First-principles data

When WCrF7 (#2) is calculated with r²SCAN+U+rVV10 (remark: the magnetic order is undecided), the max. atomic moment is 2.47 μ_B, the magnetization is 0.28 T and the energy of the lowest non-ferromagnetic order relative to the ferromagnetic state is -2 meV per magnetic atom.